Computed values

r2SCAN+U run on MoCrO4 (space group Cm, #8) finished: volumetric mass density = 5.54 g/cm3, energy relative to competing phases = 5 meV/atom
r2SCAN+rVV10 run on Rb2CoO3 (space group Cmcm) finished: maximum on-site magnetic moment = 1.93 μB, magnetisation μ0M = 0.00 T, lowest energy among non-FM spin configurations, referenced to FM = -27 meV per magnetic atom